Compound & Symmetry & Method & E_form [eV per atom] \\
\hline
Sn3Ge & I-42d & r²SCAN & 0.02 \\
Mg6OsTe35O78 & P1, No. 1 & r²SCAN & -1.26 \\
BiZn7O3F13 & P-1, No. 2 & r²SCAN+rVV10 & -2.32 \\
Tm2ZrNi2 & P-1, No. 2 & r²SCAN & -0.35 \\